Simulation summary

formula	case	method	Bader effective charge of iridium in the ground state [e]	final-state Bader charge of Ir, including the core-hole charge [e]
clean Ir(111)	surface Ir atom (bonded to 9 Ir, and to Cl and Ta of the adsorbate; 0.1 Å above the adsorbate-free surface's top heavy atom; one of 2 alike) beside intact adsorbed TaCl5, θ = 0.98 nm⁻²	r2SCAN on r2SCAN+rVV10 geometries	-0.03	-0.17